Within DFT-r2SCAN, CaCu4Pt in P-6m2 is found to have a ΔHf of -0.32 eV/atom.